Simulation summary

crystal	system	functional	remark	result
H_i near Al₂O₃/As-terminated GaAs(001)	7.3 Å into the GaAs from interface 2, the lower As-terminated (001) face of GaAs against Al2O3, bonded to 1 As + 1 Ga at charge +1, bonded to 1 Ga at charge -1	HISS	one site in one model; its depth differs with its charge; the same calculation in HSE06 missed its lab check	defect effective U parameter centered on charge state 0 -0.52 eV
C vacancy near the interface of SiO₂ on the (11̄00) face of 4H-SiC	0.2 Å into the 4H-SiC from interface 1, at a site bonded to 1 O + 3 Si	HISS	one site in one model; the defect moves or rebonds away from this site; its rebonding leaves an atom further out short of a bond; not converged with the cell's size; the same calculation in HSE06 missed its lab check	defect effective U parameter centered on charge state -1 -0.03 eV